rev-vdW-DF2 predicts that an ordered monolayer of the phosphonic acid C6H7O3P (R-PO(OH)2 → RPO3H* + H*, R = phenyl, H* on a surface anion) on bare (10-10)-oriented AlN surface (2.59 molecules per nm², 2 per cell) (remark: this kind of calculation missed its lab check; such tilts were far too large; protons moved, so the layer isn't quite the equation's product) has a mean tilt of the tails from the surface normal of 25.5 degrees.